Computed values

| crystal | symmetry | case | theory | remark | result |
|---|---|---|---|---|---|
| AuGe4 | Ccce | - | MS-PBEl | doubtful: the k-mesh, or the interpolation on it, may be too coarse | N(E) within ~0.2 eV of E_F 0.395 states/eV per atom |
| HfAuGa | P-62m | on the lattice of HfRhGa | r²SCAN+SOC | - | N(E) within ~0.2 eV of E_F 0.492 states/eV per atom |
| PtSe2Te2Ti | P3m1 | +3% [1-100] uniaxial strain | HSE06+D3(BJ) | - | N(E) within ~0.2 eV of E_F 0.149 states/eV per atom |
| Ni5Pd | P-62m | - | PBEsol | - | N(E) within ~0.2 eV of E_F 1.974 states/eV per atom; spin polarization near E_F -83.87 %; largest local spin magnetic moment μ_spin 0.677 μB; magnetocrystalline anisotropy K per atom (K > 0 for an easy axis) -0.001 meV/atom; MAE per unit volume (positive for easy-axis anisotropy) -0.012 MJ/m³; orbital moment m_orb of the most strongly magnetic element 0.053 μB |